Simulation summary

clean C54-TiSi2(001) slab, surface Ti atom (bonded to 8 Si, and to I of the adsorbate; level with the adsorbate-free surface's top heavy atom; one of 4 alike) beside reacted SiI4 (split into Si (on Si and Ti) and 4 × I (on Ti)), at a coverage of 0.64/nm² | r2SCAN on r2SCAN+rVV10 geometries (remark: the thin slab distorts; the surface is metastable, as it has a lower form; other products may be lower) | net Bader charge of the titanium atom in the ground state: 1.31 e | Bader charge on core-ionised Ti, counting the hole's positive charge: 0.91 e | range (max − min) of Ti 2p3/2 shifts over like atoms in the initial-state approximation: 0.11 eV